Simulation summary

Within r2SCAN+rVV10, averaged at 300 K, NaZnAs (Pnma, orthorhombic) is found to have an average hole effective mass of 0.71 m_0. BaAl₂O(BO₃)₂ (R32, rhombohedral) was studied in a calculation of effective masses (r2SCAN on HSE06's structure, without spin-orbit coupling), where its average hole effective mass equals 7.89 m_0, its electron density-of-states effective mass equals 0.54 m_0, its smallest principal value of the conduction-band effective mass tensor equals 0.52 m_0, its maximum directional electron effective mass equals 0.56 m_0, its splitting between the lowest and next conduction bands at the conduction band minimum equals 1.61 eV and its density of states effective mass of holes m_dh equals 17.97 m_0. YCuTe₂ (P6₃mc, hexagonal) was studied in a calculation of effective masses (r2SCAN on HSE06+D3's structure, without spin-orbit coupling), where its average hole effective mass equals 0.47 m_0, its electron density-of-states effective mass equals 1.64 m_0, its smallest principal value of the conduction-band effective mass tensor equals 0.47 m_0, its maximum directional electron effective mass equals 0.82 m_0, its splitting between the lowest and next conduction bands at the conduction band minimum equals 0.16 eV and its density of states effective mass of holes m_dh equals 0.86 m_0. Li₅SbSe (P4/mmm, tetragonal) was studied in r2SCAN, averaged at 300 K, where its average hole effective mass equals 0.35 m_0. Within r2SCAN+rVV10, averaged at 300 K, Rb2SnTe5 (I4/mcm) is found to have an average hole effective mass of 0.86 m_0. Ag₃AuBr₄ (P4̄2m, tetragonal) was studied in r2SCAN, averaged at 300 K, where its average hole effective mass equals 1.21 m_0. Within r2SCAN+rVV10, averaged at 300 K, Cd₂TeI₂ (I4̄m2, tetragonal) is found to have an average hole effective mass of 0.84 m_0. Within r2SCAN, averaged at 300 K, Tl₃AsO₄ (P6₃, hexagonal) is found to have an average hole effective mass of 1.82 m_0. TlScGa₂O₆ (Cm, monoclinic) was studied in a calculation of effective masses (r2SCAN on HSE06's structure, without spin-orbit coupling), where its average hole effective mass equals 3.27 m_0, its electron density-of-states effective mass equals 0.31 m_0, its smallest principal value of the conduction-band effective mass tensor equals 0.29 m_0, its maximum directional electron effective mass equals 0.34 m_0, its splitting between the lowest and next conduction bands at the conduction band minimum equals 2.77 eV and its density of states effective mass of holes m_dh equals 6.58 m_0. Cd2SiO4 (Fddd) was studied in a calculation of effective masses (r2SCAN on HSE06's structure, without spin-orbit coupling), where its average hole effective mass equals 3.75 m_0, its electron density-of-states effective mass equals 0.32 m_0, its smallest principal value of the conduction-band effective mass tensor equals 0.29 m_0, its maximum directional electron effective mass equals 0.35 m_0, its splitting between the lowest and next conduction bands at the conduction band minimum equals 3.74 eV and its density of states effective mass of holes m_dh equals 5.29 m_0. Within r2SCAN, averaged at 300 K, Sr₃HgTa₂O₉ (P3̄m1, trigonal) is found to have an average hole effective mass of 0.96 m_0. ordered CuI₀.₅Cl₀.₅ (I4̄2d, tetragonal) was studied in r2SCAN+rVV10, averaged at 300 K, where its average hole effective mass equals 1.42 m_0.